{"formula": "Ba2CoCl6", "sg": "P21/c", "xc": "r2SCAN+U+rVV10", "first-order pressure coefficient of the electronic gap [meV/GPa]": -31.6, "calculated slope of Eg versus the natural logarithm of volume [eV]": 1.27, "calculated logarithmic volume derivative of the minimum direct bandgap [eV]": 1.21, "d(log moment)/d(log volume)": -0.01, "hydrostatic bulk modulus [GPa]": 40.1}
{"formula": "BaLu2S4", "sg": "No. 62", "xc": "DFT (r2SCAN)", "first-order pressure coefficient of the electronic gap [meV/GPa]": -43.5, "calculated slope of Eg versus the natural logarithm of volume [eV]": 2.97, "calculated logarithmic volume derivative of the minimum direct bandgap [eV]": 2.97, "hydrostatic bulk modulus [GPa]": 68.2}
{"formula": "C5H4O2N2", "sg": "No. 4", "xc": "r2SCAN+rVV10", "first-order pressure coefficient of the electronic gap [meV/GPa]": -23.5, "calculated slope of Eg versus the natural logarithm of volume [eV]": 0.35, "calculated logarithmic volume derivative of the minimum direct bandgap [eV]": 0.47, "hydrostatic bulk modulus [GPa]": 15.0}
{"formula": "ZnNiCr4S8", "sg": "F-43m", "xc": "DFT (r2SCAN)", "first-order pressure coefficient of the electronic gap [meV/GPa]": -21.6, "calculated slope of Eg versus the natural logarithm of volume [eV]": 2.00, "calculated logarithmic volume derivative of the minimum direct bandgap [eV]": 2.43, "d(log moment)/d(log volume)": 0.49, "hydrostatic bulk modulus [GPa]": 92.3}
{"formula": "AgNbWO6", "sg": "P-31c", "xc": "DFT (r2SCAN)", "first-order pressure coefficient of the electronic gap [meV/GPa]": -53.7, "calculated slope of Eg versus the natural logarithm of volume [eV]": 3.27, "calculated logarithmic volume derivative of the minimum direct bandgap [eV]": 3.86, "hydrostatic bulk modulus [GPa]": 60.9}
{"formula": "NH4CdBr3", "sg": "Pnma", "xc": "r2SCAN+rVV10", "first-order pressure coefficient of the electronic gap [meV/GPa]": 49.8, "calculated slope of Eg versus the natural logarithm of volume [eV]": -1.11, "calculated logarithmic volume derivative of the minimum direct bandgap [eV]": -1.23, "hydrostatic bulk modulus [GPa]": 22.2}
{"formula": "Mg5CrSe6", "sg": "No. 12", "xc": "DFT (r2SCAN)", "first-order pressure coefficient of the electronic gap [meV/GPa]": -13.6, "calculated slope of Eg versus the natural logarithm of volume [eV]": 0.91, "calculated logarithmic volume derivative of the minimum direct bandgap [eV]": 0.84, "d(log moment)/d(log volume)": 0.13, "hydrostatic bulk modulus [GPa]": 67.0}
{"formula": "chalcopyrite In0.5Ga0.5P", "sg": "No. 122", "xc": "DFT (r2SCAN)", "first-order pressure coefficient of the electronic gap [meV/GPa]": 92.2, "calculated slope of Eg versus the natural logarithm of volume [eV]": -7.13, "calculated logarithmic volume derivative of the minimum direct bandgap [eV]": -7.13, "hydrostatic bulk modulus [GPa]": 77.4, "experimental value": "In0.5Ga0.5P (alloy, F-43m): pressure slope of the gap 88 meV/GPa"}
{"formula": "Na5Co2S4Br", "sg": "No. 107", "xc": "DFT (r2SCAN)", "first-order pressure coefficient of the electronic gap [meV/GPa]": -26.5, "calculated slope of Eg versus the natural logarithm of volume [eV]": 0.95, "calculated logarithmic volume derivative of the minimum direct bandgap [eV]": 0.78, "d(log moment)/d(log volume)": 0.27, "hydrostatic bulk modulus [GPa]": 36.0}
{"formula": "GeTaF7", "sg": "P21", "xc": "r2SCAN+rVV10", "first-order pressure coefficient of the electronic gap [meV/GPa]": -48.5, "calculated slope of Eg versus the natural logarithm of volume [eV]": 1.32, "calculated logarithmic volume derivative of the minimum direct bandgap [eV]": 1.19, "hydrostatic bulk modulus [GPa]": 27.2}
{"formula": "TlTaSe3", "sg": "No. 62", "xc": "r2SCAN+rVV10", "first-order pressure coefficient of the electronic gap [meV/GPa]": -128, "calculated slope of Eg versus the natural logarithm of volume [eV]": 4.41, "calculated logarithmic volume derivative of the minimum direct bandgap [eV]": 4.09, "hydrostatic bulk modulus [GPa]": 34.5}
{"formula": "BaTa2N4", "sg": "No. 9", "xc": "DFT (r2SCAN)", "first-order pressure coefficient of the electronic gap [meV/GPa]": 1.8, "calculated slope of Eg versus the natural logarithm of volume [eV]": -0.05, "hydrostatic bulk modulus [GPa]": 31.2}
{"formula": "PdAlCrO6", "sg": "P42nm", "xc": "DFT (r2SCAN)", "first-order pressure coefficient of the electronic gap [meV/GPa]": 1.1, "calculated slope of Eg versus the natural logarithm of volume [eV]": -0.25, "calculated logarithmic volume derivative of the minimum direct bandgap [eV]": -0.25, "d(log moment)/d(log volume)": 1.58, "hydrostatic bulk modulus [GPa]": 238}
{"formula": "Co3OF5", "sg": "No. 2", "xc": "r2SCAN+U", "first-order pressure coefficient of the electronic gap [meV/GPa]": -27.2, "calculated slope of Eg versus the natural logarithm of volume [eV]": 3.28, "calculated logarithmic volume derivative of the minimum direct bandgap [eV]": 3.55, "d(log moment)/d(log volume)": 0.18, "hydrostatic bulk modulus [GPa]": 121}
{"formula": "SnSb2F8", "sg": "No. 12", "xc": "r2SCAN+rVV10", "first-order pressure coefficient of the electronic gap [meV/GPa]": -9.0, "calculated slope of Eg versus the natural logarithm of volume [eV]": 0.16, "calculated logarithmic volume derivative of the minimum direct bandgap [eV]": 0.16, "hydrostatic bulk modulus [GPa]": 18.3}
{"formula": "MgCuP", "sg": "P4/nmm", "xc": "DFT (r2SCAN)", "first-order pressure coefficient of the electronic gap [meV/GPa]": 4.4, "calculated slope of Eg versus the natural logarithm of volume [eV]": -0.44, "calculated logarithmic volume derivative of the minimum direct bandgap [eV]": -5.80, "hydrostatic bulk modulus [GPa]": 99.5}
{"formula": "C6H4ClCu2N5", "sg": "No. 9", "xc": "r2SCAN+rVV10", "first-order pressure coefficient of the electronic gap [meV/GPa]": -19.6, "calculated slope of Eg versus the natural logarithm of volume [eV]": 0.52, "calculated logarithmic volume derivative of the minimum direct bandgap [eV]": 0.42, "hydrostatic bulk modulus [GPa]": 26.6}
{"formula": "SrP2O6", "sg": "No. 14", "xc": "DFT (r2SCAN)", "first-order pressure coefficient of the electronic gap [meV/GPa]": 68.7, "calculated slope of Eg versus the natural logarithm of volume [eV]": -3.37, "calculated logarithmic volume derivative of the minimum direct bandgap [eV]": -3.30, "hydrostatic bulk modulus [GPa]": 49.0}
{"formula": "KAg2PS4", "sg": "No. 121", "xc": "DFT (r2SCAN)", "first-order pressure coefficient of the electronic gap [meV/GPa]": -30.2, "calculated slope of Eg versus the natural logarithm of volume [eV]": 1.15, "calculated logarithmic volume derivative of the minimum direct bandgap [eV]": 5.33, "hydrostatic bulk modulus [GPa]": 38.2}
{"formula": "YIn3Se4", "sg": "R-3m", "xc": "r2SCAN+rVV10", "first-order pressure coefficient of the electronic gap [meV/GPa]": -109, "calculated slope of Eg versus the natural logarithm of volume [eV]": 4.91, "calculated logarithmic volume derivative of the minimum direct bandgap [eV]": -0.20, "hydrostatic bulk modulus [GPa]": 44.9}
{"formula": "Ba2MoN3", "sg": "No. 2", "xc": "DFT (r2SCAN)", "first-order pressure coefficient of the electronic gap [meV/GPa]": -11.6, "calculated slope of Eg versus the natural logarithm of volume [eV]": 0.89, "calculated logarithmic volume derivative of the minimum direct bandgap [eV]": 0.89, "hydrostatic bulk modulus [GPa]": 76.6}
{"formula": "CaGa4O7", "sg": "C2/c", "xc": "DFT (r2SCAN)", "first-order pressure coefficient of the electronic gap [meV/GPa]": 38.2, "calculated slope of Eg versus the natural logarithm of volume [eV]": -4.33, "calculated logarithmic volume derivative of the minimum direct bandgap [eV]": -4.33, "hydrostatic bulk modulus [GPa]": 113}
{"formula": "MgCdSeS", "sg": "No. 160", "xc": "r2SCAN+rVV10", "first-order pressure coefficient of the electronic gap [meV/GPa]": 41.9, "calculated slope of Eg versus the natural logarithm of volume [eV]": -2.35, "calculated logarithmic volume derivative of the minimum direct bandgap [eV]": -2.35, "hydrostatic bulk modulus [GPa]": 55.9}
{"formula": "C12H18N8O6", "sg": "No. 2", "xc": "r2SCAN+rVV10", "first-order pressure coefficient of the electronic gap [meV/GPa]": -79.4, "calculated slope of Eg versus the natural logarithm of volume [eV]": 1.16, "calculated logarithmic volume derivative of the minimum direct bandgap [eV]": 1.03, "hydrostatic bulk modulus [GPa]": 14.6}
{"formula": "Ba2Nb3WO12", "sg": "R-3m", "xc": "r2SCAN+U", "first-order pressure coefficient of the electronic gap [meV/GPa]": 23.1, "calculated slope of Eg versus the natural logarithm of volume [eV]": -2.23, "calculated logarithmic volume derivative of the minimum direct bandgap [eV]": -2.42, "d(log moment)/d(log volume)": 0.05, "hydrostatic bulk modulus [GPa]": 96.6}
{"formula": "BaCu(SeO4)2", "sg": "P-1", "xc": "DFT (r2SCAN)", "first-order pressure coefficient of the electronic gap [meV/GPa]": -52.7, "calculated slope of Eg versus the natural logarithm of volume [eV]": 2.41, "calculated logarithmic volume derivative of the minimum direct bandgap [eV]": 2.46, "d(log moment)/d(log volume)": 0.05, "hydrostatic bulk modulus [GPa]": 45.8}
{"formula": "Cs2Cr(NO3)5", "sg": "No. 154", "xc": "r2SCAN+U", "first-order pressure coefficient of the electronic gap [meV/GPa]": -39.2, "calculated slope of Eg versus the natural logarithm of volume [eV]": 0.45, "calculated logarithmic volume derivative of the minimum direct bandgap [eV]": 0.85, "d(log moment)/d(log volume)": 0.03, "hydrostatic bulk modulus [GPa]": 11.5}
{"formula": "SrTcO3", "sg": "Imma", "xc": "DFT (r2SCAN)", "first-order pressure coefficient of the electronic gap [meV/GPa]": 5.9, "calculated slope of Eg versus the natural logarithm of volume [eV]": -1.10, "calculated logarithmic volume derivative of the minimum direct bandgap [eV]": -0.74, "d(log moment)/d(log volume)": 0.51, "hydrostatic bulk modulus [GPa]": 188}
{"formula": "Cr2O5", "sg": "No. 19", "xc": "r2SCAN+U", "first-order pressure coefficient of the electronic gap [meV/GPa]": 1.8, "calculated slope of Eg versus the natural logarithm of volume [eV]": -0.08, "calculated logarithmic volume derivative of the minimum direct bandgap [eV]": -0.55, "d(log moment)/d(log volume)": -0.01, "hydrostatic bulk modulus [GPa]": 45.9}
{"formula": "NaBNH5", "sg": "No. 61", "xc": "r2SCAN+rVV10", "first-order pressure coefficient of the electronic gap [meV/GPa]": 72.5, "calculated slope of Eg versus the natural logarithm of volume [eV]": -1.16, "calculated logarithmic volume derivative of the minimum direct bandgap [eV]": -1.87, "hydrostatic bulk modulus [GPa]": 15.9}
{"formula": "La2Cr3O12", "sg": "No. 70", "xc": "DFT (r2SCAN)", "first-order pressure coefficient of the electronic gap [meV/GPa]": 11.8, "calculated slope of Eg versus the natural logarithm of volume [eV]": -0.69, "calculated logarithmic volume derivative of the minimum direct bandgap [eV]": -0.69, "hydrostatic bulk modulus [GPa]": 58.9}
{"formula": "Hg2V2O7", "sg": "Pnma", "xc": "DFT (r2SCAN)", "first-order pressure coefficient of the electronic gap [meV/GPa]": 6.9, "calculated slope of Eg versus the natural logarithm of volume [eV]": -0.71, "calculated logarithmic volume derivative of the minimum direct bandgap [eV]": -1.47, "hydrostatic bulk modulus [GPa]": 103}